Simulation summary

crystal; symmetry; system; theory; ionisation energy [eV]
orthorhombic inverse perovskite Sr3SiO; -; (001) facet, 7.0 Å thick; PBEsol; 1.98
CaHI; -; nanosheet; PBEsol; 6.50
Si2Se; -; nanosheet; r2SCAN+rVV10; 4.91
LiGeBiTe3; P3m1; (11-20) surface, 4.3 Å film; r2SCAN; 4.82